| Formula | Case | Method | Remark | Result |
|---|---|---|---|---|
| a 6-atom Ti cluster on α-cristobalite SiO2(101) with 4.9 single silanols per nm² | lowest form found, unreacted with the surface | rev-vdW-DF2 | the same calculation in r2SCAN+rVV10 missed its lab check; may include a change of the surface itself; rests on an intact structure that is metastable against reacting with the surface; the program warned about an electronic state | energy to remove one atom from the cluster as an isolated adatom 2.59 eV |
| a 5-atom Ru cluster on θ-TaN(0001), with a full layer of NH in the places of the next N | lowest form found, unreacted with the surface | DFT (PBEsol) | the same calculation in r2SCAN+rVV10 missed its lab check; rests on an intact structure that is metastable against reacting with the surface; an idealized termination | energy to remove one atom from the cluster as an isolated adatom 2.61 eV; energy to split into supported clusters of 3 and 2 atoms 3.46 eV |
| 5-atom Ti cluster on bare TiN(111), ending in Ti | lowest form found, unreacted with the surface | DFT (PBEsol) | the same calculation in r2SCAN+rVV10 missed its lab check; includes a change of the slab's own moment; the slab's magnetism may be an artefact | energy to remove one atom from the cluster as an isolated adatom 0.63 eV |
| a 4-atom W cluster on Si(111), with one CH3 on each top Si atom | lowest form found, unreacted with the surface | rev-vdW-DF2 | the same calculation in r2SCAN+rVV10 missed its lab check; may include a change of the surface itself; rests on an intact structure that is metastable against reacting with the surface | energy to remove one atom from the cluster as an isolated adatom 5.64 eV |
| a 5-atom Mo cluster on a free monolayer of MoS2, with one top S in 16 missing | lowest form found, unreacted with the surface | rev-vdW-DF2 | the same calculation in r2SCAN+rVV10 missed its lab check; each separated part has a vacancy of its own; rests on an intact structure that is metastable against reacting with the surface | energy to remove one atom from the cluster as an isolated adatom 1.15 eV; energy to split into supported clusters of 3 and 2 atoms 1.63 eV |